Simulation summary

Q: What does RPA@r²SCAN give for Te2O2SeS (space group No. 6)?
A: The energy relative to the composition-weighted average of TeOSe and TeOS in their P21/m forms is 3.228 meV/atom.